compound, symmetry, case, expt., functional, remark, result
TiAg3, P63/mmc, "+2% biaxial strain in the (0001) plane, other dimensions held", -, r2SCAN, doubtful, lowest optical phonon at the zone centre (negative if imaginary) -166.8 cm⁻¹
Na2GeMoN4, I-4, under uniaxial strain of -0.8% in the [001] direction, -, r2SCAN, -, lowest optical phonon at the zone centre (negative if imaginary) 126.7 cm⁻¹; mean electronic relative permittivity 5.219; long-wavelength refractive index (mean over directions) 2.284; birefringence (extraordinary less ordinary index) 0.015
CuIn, P63/mmc, -, -, HSE06, -, lowest optical phonon at the zone centre (negative if imaginary) 96.86 cm⁻¹
PdIn, Pm-3m, under uniaxial strain of +0.8% in the [110] direction, -, LDA, -, lowest optical phonon at the zone centre (negative if imaginary) 145.4 cm⁻¹
Nb3V2Cr, Cmmm, "biaxial ε_∥ = +3.6%, (001) plane", -, PBEsol, -, lowest optical phonon at the zone centre (negative if imaginary) 120.2 cm⁻¹
Zr4NiCu, Cmmm, -, -, r2SCAN, -, lowest optical phonon at the zone centre (negative if imaginary) 60.18 cm⁻¹
PtPdSe4, C2/m, "biaxial ε_∥ = +1.5%, (100) plane", -, r2SCAN+D3(BJ), -, lowest optical phonon at the zone centre (negative if imaginary) 89.35 cm⁻¹
V4Nb3, I4/mmm, -, -, HSE06, -, lowest optical phonon at the zone centre (negative if imaginary) -54.43 cm⁻¹
MgMoTeO6, P312, -, -, PBEsol, -, lowest optical phonon at the zone centre (negative if imaginary) -156.0 cm⁻¹
Y3PdGa2, P4/mmm, -, -, PBEsol, -, lowest optical phonon at the zone centre (negative if imaginary) 73.34 cm⁻¹
SnBiO2I, I4mm, -, -, r2SCAN+rVV10, -, lowest optical phonon at the zone centre (negative if imaginary) 65.23 cm⁻¹; mean lattice thermal conductivity at 300 K 3.932 W/(m K); lattice thermal conductivity across the c axis at 300 K 5.408 W/(m K); lattice thermal conductivity along the c axis at 300 K 0.979 W/(m K); mean lattice thermal conductivity at 300 K with a single isotope of each element 3.940 W/(m K)
BeCuAgGeSe4, I-4, -, -, MACE-MPA-0 (machine-learned potential), -, lowest optical phonon at the zone centre (negative if imaginary) 52.03 cm⁻¹
Al2PSb, R3m, at 2 GPa, -, PBEsol, -, lowest optical phonon at the zone centre (negative if imaginary) 37.36 cm⁻¹; mean lattice thermal conductivity at 300 K 16.52 W/(m K); lattice thermal conductivity across the c axis at 300 K 20.15 W/(m K); mean lattice thermal conductivity at 300 K with a single isotope of each element 16.64 W/(m K)
Pt2CuAl, P4/mmm, -, -, optPBE-vdW, -, lowest optical phonon at the zone centre (negative if imaginary) 83.88 cm⁻¹
InGa2Sb3, Pmm2, -, -, PET-MAD-S 1.6 (machine-learned potential), -, lowest optical phonon at the zone centre (negative if imaginary) 37.85 cm⁻¹; mean lattice thermal conductivity at 300 K 13.23 W/(m K); mean lattice thermal conductivity at 300 K with a single isotope of each element 13.34 W/(m K)
Cd2Zn2S3Se, R3m, -, -, Stillinger-Weber (force field), -, lowest optical phonon at the zone centre (negative if imaginary) 63.05 cm⁻¹
Y2PtTe, R-3m, -, -, PBEsol, -, lowest optical phonon at the zone centre (negative if imaginary) 92.89 cm⁻¹; resistivity from phonons at 300 K (in the basal plane) 60.21 μΩ cm; resistivity from phonons at 300 K (along c) 47.00 μΩ cm; electron-phonon coupling constant λ 0.488; electrons' mean free path at 300 K 5.044 nm
Sc4La3GaO12, P-1, -, -, r2SCAN, -, lowest optical phonon at the zone centre (negative if imaginary) -79.33 cm⁻¹; mean electronic relative permittivity 4.301; long-wavelength refractive index (mean over directions) 2.074
V2TaNbC4, Pmmm, -, -, PET-OMAD-S (machine-learned potential), -, lowest optical phonon at the zone centre (negative if imaginary) 21.09 cm⁻¹
zinc-blende CdTe, F-43m, shear strain of +4.5% between the [001] and [110] directions, -, HSE06, -, lowest optical phonon at the zone centre (negative if imaginary) 134.2 cm⁻¹
In4Ga3N7, R3m, -, -, r2SCAN, -, lowest optical phonon at the zone centre (negative if imaginary) 42.96 cm⁻¹; mean lattice thermal conductivity at 300 K 49.18 W/(m K); lattice thermal conductivity across the c axis at 300 K 56.42 W/(m K); lattice thermal conductivity along the c axis at 300 K 34.70 W/(m K); mean lattice thermal conductivity at 300 K with a single isotope of each element 50.79 W/(m K)
InGa3P3Sb, R3m, -, -, PET-OMAD-S (machine-learned potential), -, lowest optical phonon at the zone centre (negative if imaginary) 41.91 cm⁻¹
Ta5Cr, C2/m, under uniaxial strain of -1% in the [001] direction, -, PET-OMat-S (machine-learned potential), -, lowest optical phonon at the zone centre (negative if imaginary) 89.24 cm⁻¹
Al5P4Sb, Cm, same cell size and shape as Ga5P4Sb, -, HSE06, -, lowest optical phonon at the zone centre (negative if imaginary) 77.16 cm⁻¹
cubic Laves phase NbCo2, -, under uniaxial strain of +3% in the [111] direction, -, r2SCAN, -, lowest optical phonon at the zone centre (negative if imaginary) -82.34 cm⁻¹
3R-TaS2, R3m, "+2% biaxial strain in (0001), no Poisson relaxation", -, HSE06+D3(BJ), -, lowest optical phonon at the zone centre (negative if imaginary) 238.7 cm⁻¹
KMgAgTe2, I-4m2, -, -, PET-OMAD-S+D3(BJ) (machine-learned potential), -, lowest optical phonon at the zone centre (negative if imaginary) 55.48 cm⁻¹; mean lattice thermal conductivity at 300 K 0.777 W/(m K); lattice thermal conductivity across the c axis at 300 K 0.868 W/(m K); lattice thermal conductivity along the c axis at 300 K 0.593 W/(m K); mean lattice thermal conductivity at 300 K with a single isotope of each element 0.791 W/(m K)
MgZn3TeSe3, Pm, same cell size and shape as CdZn3TeSe3, -, HSE06, -, lowest optical phonon at the zone centre (negative if imaginary) 54.48 cm⁻¹
ReO3-type TiF3, -, -, -, PBEsol, -, lowest optical phonon at the zone centre (negative if imaginary) 188.4 cm⁻¹
SiO2, P21/c, "biaxial ε_∥ = -0.75%, (100) plane", "unstrained SiO2 (phase not stated): electronic permittivity 2.3 (from n squared), refractive index 1.55 (average index)", r2SCAN, -, lowest optical phonon at the zone centre (negative if imaginary) 20.58 cm⁻¹; mean electronic relative permittivity 2.205; long-wavelength refractive index (mean over directions) 1.485
IrPt2Al2, P-3m1, -, -, PBEsol, -, lowest optical phonon at the zone centre (negative if imaginary) 119.7 cm⁻¹
NaCl-type MgTe, -, "biaxial ε_∥ = +3%, (111) plane", -, r2SCAN, -, lowest optical phonon at the zone centre (negative if imaginary) 117.9 cm⁻¹